Calculated properties

We ran HSE06 + transition-state theory with r2SCAN prefactors on two H at a single O vacancy site in InGaZnO₄ in the amorphous phase (site mean) (remark: a learned potential made the glass; not checked against measurements; a larger cell would probably lower r2SCAN's barrier at some sites) and found that its log₁₀(k/s⁻¹), 2 M–H → H₂ via the lowest barrier, charge state 0, 100 °C is -3.8, its log₁₀(k/s⁻¹), 2 M–H → H₂ via the lowest barrier, charge state 0, 250 °C is 1.1 and its log₁₀(k/s⁻¹), 2 M–H → H₂ via the lowest barrier, charge state 0, 400 °C is 3.8.
We ran HSE06 (relaxed in HSE06) + transition-state theory with r2SCAN prefactors on an O vacancy holding two H in amorphous In-Ga-Zn oxide (In:Ga:Zn = 1:2:1) (mean over sites) (remark: a learned potential made the glass; not checked against measurements) and found that its log10 of the lowest-barrier hop rate per second, two H on metals → one H on metal + hydroxyl, charge 0, 100 °C is -1.6, its log10 of the lowest-barrier hop rate per second, two H on metals → one H on metal + hydroxyl, charge 0, 250 °C is 2.5 and its log10 of the lowest-barrier hop rate per second, two H on metals → one H on metal + hydroxyl, charge 0, 400 °C is 4.8.
When interstitial H in amorphous In-Ga-Zn oxide (In:Ga:Zn = 2:3:1) (mean over sites) is calculated with HSE06 + transition-state theory with r2SCAN prefactors (remark: a learned potential made the glass; not checked against measurements; in r2SCAN it would probably ionise first at some sites), the log10 of the hop rate (s⁻¹) for the lowest-barrier H jump between metal atoms, charge state -1, 100 °C is 0.7, the log10 of the hop rate (s⁻¹) for the lowest-barrier H jump between metal atoms, charge state -1, 250 °C is 4.3 and the log10 of the hop rate (s⁻¹) for the lowest-barrier H jump between metal atoms, charge state -1, 400 °C is 6.3.
When an O vacancy holding one H in amorphous In-Ga oxide (In:Ga = 1:5) (mean over sites) is calculated with r2SCAN + transition-state theory (remark: a learned potential made the glass; not checked against measurements), the lg(k/s⁻¹) at 100 °C of the lowest-barrier reaction turning metal-bound H into hydroxyl, q = +1 is -2.6, the lg(k/s⁻¹) at 250 °C of the lowest-barrier reaction turning metal-bound H into hydroxyl, q = +1 is 1.9 and the lg(k/s⁻¹) at 400 °C of the lowest-barrier reaction turning metal-bound H into hydroxyl, q = +1 is 4.4.
We ran HSE06 + transition-state theory with r2SCAN prefactors on oxygen vacancy (V_O) in amorphous indium zinc oxide with In:Zn = 1:5 (site mean) (remark: a learned potential made the glass; not checked against measurements) and found that its log10 of the vacancy jump rate in Hz at 100 °C, lowest-barrier jump, charge state +2 is 4.2, its log10 of the vacancy jump rate in Hz at 250 °C, lowest-barrier jump, charge state +2 is 6.7 and its log10 of the vacancy jump rate in Hz at 400 °C, lowest-barrier jump, charge state +2 is 8.1.
We ran HISS + transition-state theory with r2SCAN prefactors on H interstitial in amorphous In-Ga-O (In:Ga = 1:2) (site mean) (remark: a learned potential made the glass; not checked against measurements; in r2SCAN it would probably ionise first at some sites) and found that its log10 of the hop rate (s⁻¹) for the lowest-barrier H jump between metal atoms, charge state -1, 100 °C is -0.2, its log10 of the hop rate (s⁻¹) for the lowest-barrier H jump between metal atoms, charge state -1, 250 °C is 3.6 and its log10 of the hop rate (s⁻¹) for the lowest-barrier H jump between metal atoms, charge state -1, 400 °C is 5.7.
When H interstitial in amorphous In-Zn-O (In:Zn = 2:1) (site mean) is calculated with HSE06 + transition-state theory with r2SCAN prefactors (remark: a learned potential made the glass; not checked against measurements), the lg(k/s⁻¹) of the lowest-barrier H⁺ hop to a different O at 100 °C, charge state +1 is 4.5, the lg(k/s⁻¹) of the lowest-barrier H⁺ hop to a different O at 250 °C, charge state +1 is 6.9 and the lg(k/s⁻¹) of the lowest-barrier H⁺ hop to a different O at 400 °C, charge state +1 is 8.1.
When H interstitial in amorphous Ga-Zn-O (Ga:Zn = 1:5) (site mean) is calculated with HISS + transition-state theory with r2SCAN prefactors (remark: a learned potential made the glass; not checked against measurements), the lg(k/s⁻¹) of the lowest-barrier H⁺ hop to a different O at 100 °C, charge state +1 is 2.7, the lg(k/s⁻¹) of the lowest-barrier H⁺ hop to a different O at 250 °C, charge state +1 is 5.6 and the lg(k/s⁻¹) of the lowest-barrier H⁺ hop to a different O at 400 °C, charge state +1 is 7.2.
When substitutional hydrogen on an oxygen site, H_O, in amorphous indium gallium zinc oxide (In:Ga:Zn = 3:2:1) (site mean) is calculated with DD-PBE0 + transition-state theory with r2SCAN prefactors (remark: a learned potential made the glass; not checked against measurements; in r2SCAN it would probably ionise first at some sites), the lg(k/s⁻¹) at 100 °C of the lowest-barrier reaction turning metal-bound H into hydroxyl, q = +1 is -3.4, the lg(k/s⁻¹) at 250 °C of the lowest-barrier reaction turning metal-bound H into hydroxyl, q = +1 is 1.3 and the lg(k/s⁻¹) at 400 °C of the lowest-barrier reaction turning metal-bound H into hydroxyl, q = +1 is 4.0.
When interstitial H₂ in amorphous In-Ga-O (In:Ga = 2:1) (mean of void-adjacent sites) is calculated with r2SCAN + transition-state theory (remark: a learned potential made the glass; not checked against measurements), the log10 of the lowest-energy-barrier H₂ hop rate per second at 100 °C (charge 0) is -5.1, the log10 of the lowest-energy-barrier H₂ hop rate per second at 250 °C (charge 0) is -0.1 and the log10 of the lowest-energy-barrier H₂ hop rate per second at 400 °C (charge 0) is 2.7.
When H interstitial in amorphous In-Zn-O (In:Zn = 1:3) (site mean) is calculated with HISS + transition-state theory with r2SCAN prefactors (remark: a learned potential made the glass; not checked against measurements; only 7 of 28 sites gave a value; in r2SCAN it would probably ionise first at some sites; a larger cell would probably lower r2SCAN's barrier at most sites), the lg(k/s⁻¹) at 100 °C of the lowest-barrier reaction turning metal-bound H into hydroxyl, q = -1 is -2.4, the lg(k/s⁻¹) at 250 °C of the lowest-barrier reaction turning metal-bound H into hydroxyl, q = -1 is 2.1 and the lg(k/s⁻¹) at 400 °C of the lowest-barrier reaction turning metal-bound H into hydroxyl, q = -1 is 4.6.
We ran r2SCAN + transition-state theory on an O vacancy holding two H in amorphous Ga-Zn oxide (Ga:Zn = 1:2) (mean over sites) (remark: a learned potential made the glass; not checked against measurements) and found that its log10 of the lowest-barrier hop rate per second, two H on metals → one H on metal + hydroxyl, charge 0, 100 °C is -5.2, its log10 of the lowest-barrier hop rate per second, two H on metals → one H on metal + hydroxyl, charge 0, 250 °C is 0.0 and its log10 of the lowest-barrier hop rate per second, two H on metals → one H on metal + hydroxyl, charge 0, 400 °C is 2.9.
When interstitial H₂ in amorphous In-Ga-O (In:Ga = 1:1) (mean of void-adjacent sites) is calculated with HISS + transition-state theory with r2SCAN prefactors (remark: a learned potential made the glass; not checked against measurements), the log10 of the lowest-energy-barrier H₂ hop rate per second at 100 °C (charge 0) is -0.8, the log10 of the lowest-energy-barrier H₂ hop rate per second at 250 °C (charge 0) is 3.0 and the log10 of the lowest-energy-barrier H₂ hop rate per second at 400 °C (charge 0) is 5.0.
We ran HSE06 + transition-state theory with r2SCAN prefactors on an O vacancy holding one H in amorphous In-Ga-Zn oxide (In:Ga:Zn = 2:1:3) (mean over sites) (remark: a learned potential made the glass; not checked against measurements; in r2SCAN it would probably ionise first at some sites) and found that its lg(k/s⁻¹) at 100 °C of the lowest-barrier reaction turning metal-bound H into hydroxyl, q = +1 is -3.4, its lg(k/s⁻¹) at 250 °C of the lowest-barrier reaction turning metal-bound H into hydroxyl, q = +1 is 1.3 and its lg(k/s⁻¹) at 400 °C of the lowest-barrier reaction turning metal-bound H into hydroxyl, q = +1 is 4.0.
We ran HSE06 (relaxed in HSE06) + transition-state theory with r2SCAN prefactors on an O vacancy occupied by two H in amorphous In-Zn oxide with In:Zn = 1:2 (site mean) (remark: a learned potential made the glass; not checked against measurements; a larger cell would probably lower r2SCAN's barrier at some sites) and found that its log10 of the lowest-barrier hop rate per second, two H on metals → one H on metal + hydroxyl, charge 0, 100 °C is -1.2, its log10 of the lowest-barrier hop rate per second, two H on metals → one H on metal + hydroxyl, charge 0, 250 °C is 2.8 and its log10 of the lowest-barrier hop rate per second, two H on metals → one H on metal + hydroxyl, charge 0, 400 °C is 5.1.
When an O vacancy occupied by two H in amorphous Ga-Zn oxide with Ga:Zn = 2:1 (site mean) is calculated with HSE06 + transition-state theory with r2SCAN prefactors (remark: a learned potential made the glass; not checked against measurements), the log10 of the lowest-barrier hop rate per second, two H on metals → one H on metal + hydroxyl, charge 0, 100 °C is -9.1, the log10 of the lowest-barrier hop rate per second, two H on metals → one H on metal + hydroxyl, charge 0, 250 °C is -2.6 and the log10 of the lowest-barrier hop rate per second, two H on metals → one H on metal + hydroxyl, charge 0, 400 °C is 1.0.